1. gas-phase dissociative ionization e⁻ + MoCp2H → MoCpH⁺ + Cp + 2 e⁻: PBE0-D3(BJ)//ωB97X-D3(BJ) (remark: not checked against measurements) thermochemical threshold at 0 K 11.16 eV
2. bare cubic TaN(100), distorted, methoxo(methyl)bis(methylcyclopentadienyl)hafnium adsorbed, 1.54 nm² cell: transition-state theory on r2SCAN+rVV10 (remark: not checked against measurements; a structure isn't fully relaxed; its electronic state is in doubt; the ideal slab's distortion is peculiar to this cell) Arrhenius activation energy of molecular desorption at 250 °C 2.23 eV, log10 of the desorption prefactor of the molecularly adsorbed species in s⁻¹ at 250 °C 21.5, log10 k$_{des}$ (k$_{des}$ in s⁻¹) for desorption of the intact molecule at 150 °C -5.1, log10 k$_{des}$ (k$_{des}$ in s⁻¹) for desorption of the intact molecule at 250 °C 0.0, log10 k$_{des}$ (k$_{des}$ in s⁻¹) for desorption of the intact molecule at 350 °C 3.4, log10 k$_{des}$ (k$_{des}$ in s⁻¹) for desorption of the intact molecule at 450 °C 5.9
3. gas-phase protolysis MoH2Cp2 + HCOOH → MoH(HCOO)Cp2 + H2: PW6B95-D3(BJ)//ωB97X-D3(BJ) (remark: the same calculation in ωB97M-V missed its lab check on transition metals' reaction enthalpies) enthalpy change of the reaction at 298 K -20.1 kJ mol⁻¹
4. Ru(10-11) surface reaction H* + Al(CH$_{3}$)* → CH$_{4}$* + Al*: RPBE//rev-vdW-DF2 (remark: a lower path, on which other bonds change too, may exist) E$_{a}$ relative to separately adsorbed reactants 1.81 eV
5. amorphous Si$_{3}$N$_{4}$ with 4.3 NH$_{2}$ and 4.3 NH per 100 Å² of surface, reaction N-H* + Ta(NtBu)(NMe2)3 → N-Ta(NtBu)(NMe2)2* + HNMe2 (Ta(NtBu)(NMe2)3 = (tert-butylimido)tris(dimethylamido)tantalum), 1.16 nm² cell, gas at 10 Pa: transition-state theory on r2SCAN+rVV10 (remark: this method missed its lab check on sticking probabilities; crowded by its periodic images; its edge-sharing tetrahedra may be unusually reactive; one patch of a glass that a learned potential made; the slab has a lower form) Arrhenius E$_{a}$ of the reaction from the adsorbed state at 250 °C 0.45 eV, log10 of the first-order pre-exponential factor for reaction of the adsorbed species in s⁻¹ at 250 °C 11.1, log10 of the surface reaction rate constant relative to the adsorbed state, k in s⁻¹, T = 250 °C 6.7, log10(k$_{rev}$/s⁻¹) at 250 °C 6.8, log10 γ (γ = reaction probability per collision) at 250 °C -2.5
6. splitting of Si(OSiH$_{3}$)(OH)$_{2}$-OSiH$_{3}$ (model cluster for SiO$_{2}$) at its Si–O bond by the OH⁻ anion together with the N(CH$_{3}$)$_{4}$⁺ cation in aqueous medium, 3 further explicit waters, etchant at 1 mol/L, its parts already together, associative path: ωB97M-V/C-PCM//B3LYP-D4 (remark: this method missed its lab check; the change with temperature is unreliable) log10 of the per-bond transition state theory rate in s⁻¹ at 80 °C with 1 M preformed etchant complex 4.2
7. SiO$_{2}$ (amorphous, free surface OH: 1.4 nm⁻²), etch step (*O)3Si(OH) + HF(g) → (*O)2SiF(OH) + *OH (HF breaking the Si-O back bond), at the Si that starts bonded to O at 1.62, O at 1.64, O at 1.64 and O at 1.66 Å, whose 1.64 Å bond breaks, 1.45 nm² cell: RPBE//r2SCAN+rVV10 (remark: not checked against measurements; a lower adsorbed state, with the proton already passed, may exist; one patch of a glass that a learned potential made; one site of one small amorphous model; the surface is metastable, as it has a lower form) adsorption energy of the pre-reaction complex (negative if exothermic) -0.18 eV
8. electron-attachment-induced SH loss from gas-phase AlCl2(SH) giving AlCl2⁻: r2SCAN-D4//ωB97X-D3(BJ) (remark: not checked against measurements) thermochemical threshold at 0 K 1.76 eV
9. the gas-phase dissociative electron attachment e⁻ + YH2 → YH⁻ + H: r2SCAN-D4//ωB97X-D3(BJ) (remark: not checked against measurements) thermochemical threshold at 0 K 2.19 eV
10. SiH$_{2}$Cl$_{2}$* → SiHCl$_{2}$* + H* on the Si-terminated C54-TiSi$_{2}$(111) surface: optB88-vdW//rev-vdW-DF2 (remark: not checked against measurements) reaction energy with each species adsorbed separately -0.53 eV
11. gas-phase reaction TiCl3(NMe2) → TiHCl3 + MeN=CH2: PBE0-D3(BJ) (remark: not checked against measurements) reaction enthalpy ΔH$_{r}$ at T = 298 K 247.2 kJ mol⁻¹, ΔS$_{rxn}$ at 298 K and 1 bar 163 J/(mol K)
12. low-density a-InGaZnO$_{4}$ (ρ = 5.53 g/cm³), Ga atom (neighbours O at 1.80, 1.91, 1.94 and 1.95 Å; nearest metal Zn at 2.79 Å; 2.25 Å from the defect) at an O vacancy holding two H (charge +1; as two H on metals; the missing O was bonded to 2 In, 1 Ga and 1 Zn; nearest metals Ga at 1.7 Å, Zn at 2.0 Å, In at 2.6 Å, In at 2.9 Å and Ga at 3.1 Å): LAK on r2SCAN geometries (remark: a learned potential made the glass; the structure isn't a minimum in HSE06; the isotropic part lacks core polarization; this form is never the stable one in HSE06) ⁶⁹Ga isotropic HFC constant -92.4 MHz, gallium-69 principal hyperfine value of least magnitude -78.4 MHz, ⁶⁹Ga hyperfine principal value (intermediate in magnitude) -98.8 MHz, principal value of A(⁶⁹Ga) with the largest magnitude -99.9 MHz
13. silicon (Si) (Fd-3m, cubic): RPBE length of lattice vector a 5.498 Å
14. 4H-silicon carbide, complex formed by nitrogen at the carbon position and a silicon-site vacancy (N$_\text{C}$–V$_\text{Si}$), 4H polytype, charge -1, spin 1, on the hexagonal site of C and the quasi-cubic site of Si, about Cs symmetry, nucleus: C with 3 Si at 1.82 to 1.84 Å, with the most spin, mean of 2 alike: r2SCAN on HSE06 geometries spin-up minus spin-down electron count in the atom's Voronoi cell 0.551 electrons
15. gallium nitride (GaN), complex formed by aluminum at the gallium position and the nitrogen self-interstitial (Al$_\text{Ga}$–N$_\text{i}$), charge 0, spin 1/2, about C1 symmetry, nucleus: Ga with 4 N at 1.89 to 1.94 Å, 2.78 Å from the atom with the most spin: PBEsol on HSE06 geometries ⁶⁹Ga quadrupole coupling constant 14.3 MHz, spin-up minus spin-down electron count in the atom's Voronoi cell 0.019 electrons
16. interstitial O near the interface of amorphous Al2O3 on amorphous InGaZnO4, 0.5 Å into the amorphous InGaZnO4 from interface 1, bonded to 1 O at charge +2, bonded to 2 Ga + 1 Zn at charge -2: HSE06 (remark: one site in one model; this method missed its lab check) E(+1/0) − E$_{V}$, with E$_{V}$ of amorphous Al$_{2}$O$_{3}$ 0.91 eV, depth of the (+1/0) defect level below the conduction band edge of amorphous Al$_{2}$O$_{3}$ 4.53 eV